First-principles data

Sr3CuAg2As3 in R32 (-3% biaxial strain in the (10-10) plane, other dimensions held) was studied in HSE12s, where its density of states within about 0.2 eV of the Fermi level equals 0.060 states/eV per atom, its energy relative to the unstrained cell equals 18.92 meV/atom and its mean in-plane stress, positive in tension equals -4.408 GPa.
Within r2SCAN meta-GGA, BiGeTe2 in R-3m is found to have a density of states within about 0.2 eV of the Fermi level of 0.568 states/eV per atom and a mean Fermi velocity of 9.165 10⁵ m/s.
Within optB88-vdW, CaZnSi in P63/mmc is found to have a density of states within about 0.2 eV of the Fermi level of 0.240 states/eV per atom.
AsBiLu2 in R-3m (on the lattice of La2AsBi) was studied in DFT-LDA, where its density of states within about 0.2 eV of the Fermi level equals 0.152 states/eV per atom and its mean Fermi velocity equals 4.977 10⁵ m/s.
CaScZn4 in Pmmm was studied in vdW-DF2, where its density of states within about 0.2 eV of the Fermi level equals 0.675 states/eV per atom.
Within HSE06 hybrid DFT, AlMoPtW in F-43m (on the lattice of WMoNiAl) is found to have a density of states within about 0.2 eV of the Fermi level of 0.573 states/eV per atom and a mean Fermi velocity of 4.509 10⁵ m/s.
Cu3SbS4 in P-43m (on the lattice of Cu3AsS4) was studied in DFT-LDA, where its density of states within about 0.2 eV of the Fermi level equals 0.204 states/eV per atom.
Within DFT (PBEsol), Hf2HgPt2Zn in C2/m (+1.6% biaxial strain in the (001) plane, other dimensions held) is found to have a density of states within about 0.2 eV of the Fermi level of 0.398 states/eV per atom, an energy relative to the unstrained cell of 10.31 meV/atom and a mean in-plane stress, positive in tension of 5.627 GPa.
AuCIrSr2 in P4/mmm was studied in DFT (PBEsol), where its density of states within about 0.2 eV of the Fermi level equals 0.345 states/eV per atom, its shear modulus (Hill average) equals 37.46 GPa, its Young's modulus (Hill average) equals 96.43 GPa, its elastic constant C11 equals 121.3 GPa, its elastic constant C12 equals 24.62 GPa and its elastic constant C13 equals 21.46 GPa.
CdSn in Pm-3m was studied in r2SCAN meta-GGA, where its density of states within about 0.2 eV of the Fermi level equals 0.466 states/eV per atom, its Drude plasma energy (mean over directions) equals 9.963 eV and its resistivity times mean free path, ρλ (mean over directions) equals 7.213 10⁻¹⁶ Ω m².
NiRu2W in I4/mmm (on the lattice of WCo2Ni) was studied in HISS, where its density of states within about 0.2 eV of the Fermi level equals 0.499 states/eV per atom, its spin polarisation near the Fermi level equals -8.43 % and its largest spin moment on one atom equals 0.725 μB.
GeNbSi5Ti2 in C2 was studied in DFT-LDA, where its density of states within about 0.2 eV of the Fermi level equals 0.308 states/eV per atom.
NiSiSr in P4/nmm (-0.5% biaxial strain in the (001) plane) was studied in HSE06 hybrid DFT, where its density of states within about 0.2 eV of the Fermi level equals 0.497 states/eV per atom, its energy relative to the unstrained cell equals 0.162 meV/atom and its mean in-plane stress, positive in tension equals -0.456 GPa.
Ti4AlN2S in P-6m2 was studied in HSE06 hybrid DFT, where its density of states within about 0.2 eV of the Fermi level equals 0.393 states/eV per atom, its shear modulus (Hill average) equals 124.5 GPa, its Young's modulus (Hill average) equals 303.6 GPa, its elastic constant C11 equals 317.6 GPa, its elastic constant C12 equals 98.36 GPa and its elastic constant C13 equals 110.7 GPa.
Within SCAN, TaSi2 in Fddd is found to have a density of states within about 0.2 eV of the Fermi level of 0.246 states/eV per atom.
CrMoNi8 in P4/m was studied in HSE06 hybrid DFT, where its density of states within about 0.2 eV of the Fermi level equals 0.643 states/eV per atom.
Within HSEsol, Y2RhPd in Fm-3m is found to have a density of states within about 0.2 eV of the Fermi level of 0.429 states/eV per atom and a mean Fermi velocity of 7.864 10⁵ m/s.
Within r2SCAN meta-GGA, Ga2InPSb2 in P3m1 (at 2 GPa) is found to have a density of states within about 0.2 eV of the Fermi level of 0.071 states/eV per atom.
eta-AuSn4 in Ccce (-1.5% uniaxial strain along [100]) was studied in r2SCAN meta-GGA, where its density of states within about 0.2 eV of the Fermi level equals 0.396 states/eV per atom and its uniaxial stress, positive in tension equals -1.173 GPa.
OSc2Ti in Cmmm (on the lattice of Sc2ZrO) was studied in HSE06 hybrid DFT, where its density of states within about 0.2 eV of the Fermi level equals 0.585 states/eV per atom and its mean Fermi velocity equals 3.985 10⁵ m/s.
Au2InScSi2 in P-6m2 was studied in LDA (VWN), where its density of states within about 0.2 eV of the Fermi level equals 0.367 states/eV per atom.
Within r2SCAN+SOC, AlCaCu2Ga in I-4m2 is found to have a density of states within about 0.2 eV of the Fermi level of 0.439 states/eV per atom.
Within DFT-LDA, BeAg2SnTe4 in I-42m is found to have a density of states within about 0.2 eV of the Fermi level of 0.209 states/eV per atom.
Pd2Ta3 in I4/mmm (-2% biaxial strain in the (001) plane) was studied in DFT (PBEsol), where its density of states within about 0.2 eV of the Fermi level equals 0.659 states/eV per atom and its mean in-plane stress, positive in tension equals -5.726 GPa.
Within r2SCAN meta-GGA, RhTi2 in I4/mmm (-0.5% biaxial strain in the (100) plane) is found to have a density of states within about 0.2 eV of the Fermi level of 0.432 states/eV per atom, a mean Fermi velocity of 4.320 10⁵ m/s, an energy relative to the unstrained cell of 0.773 meV/atom and a mean in-plane stress, positive in tension of -1.611 GPa.
Mg2AuN in R-3m was studied in DFT (PBEsol), where its density of states within about 0.2 eV of the Fermi level equals 0.180 states/eV per atom, its mean Fermi velocity equals 6.067 10⁵ m/s, its shear modulus (Hill average) equals 36.80 GPa, its Young's modulus (Hill average) equals 97.74 GPa, its elastic constant C11 equals 159.6 GPa and its elastic constant C12 equals 63.03 GPa.
SrLaCu2As2 in P-3m1 (on the lattice of SrLaPt2As2) was studied in DFT-LDA, where its density of states within about 0.2 eV of the Fermi level equals 0.368 states/eV per atom.
Within MS-B86bl, GaIr2Ti in Fm-3m is found to have a density of states within about 0.2 eV of the Fermi level of 1.225 states/eV per atom and a mean Fermi velocity of 1.880 10⁵ m/s.
Within r2SCAN meta-GGA, ZnTiPt6 in P4/mmm is found to have a density of states within about 0.2 eV of the Fermi level of 0.617 states/eV per atom.
Within HISS+SOC, MoN2Ti2V in Imm2 (-3% uniaxial strain along [001]) is found to have a density of states within about 0.2 eV of the Fermi level of 0.391 states/eV per atom.
Within optB88-vdW, AlS4W in Cmmm (+5.4% shear strain between [100] and [001]) is found to have a density of states within about 0.2 eV of the Fermi level of 0.608 states/eV per atom, an energy relative to the unstrained cell of 10.80 meV/atom and a shear stress of 3.294 GPa.
Cu2GeTe3 in Imm2 (+2% biaxial strain in the (010) plane) was studied in r2SCAN+SOC, where its density of states within about 0.2 eV of the Fermi level equals 0.171 states/eV per atom, its energy relative to the unstrained cell equals 6.891 meV/atom and its mean in-plane stress, positive in tension equals 1.996 GPa.